Nb2Se3 (space group P21/m, monoclinic), uniaxial strain ε = +1.2% along [100]; GFN1-xTB (tight binding); density of states within about 0.2 eV of the Fermi level 0.943 states/eV per atom; energy relative to the unstrained cell 0.822 meV/atom; uniaxial stress, positive in tension 1.126 GPa
Fe2Co3Ni3 (space group P-4m2, tetragonal); LDA; density of states within about 0.2 eV of the Fermi level 0.845 states/eV per atom; spin polarisation near the Fermi level -52.14 %; largest spin moment on one atom 2.668 μB